Computed values

Within r²SCAN+rVV10//rev-vdW-DF2, Ir(CH2CHCCH2)Cp adsorbed on Ir(211) (remark: the same calculation in rev-vdW-DF2 missed its lab check) is found to have a formation energy relative to Ir(s), CH<sub>4</sub>(g) and H<sub>2</sub>(g) of 7.07 eV.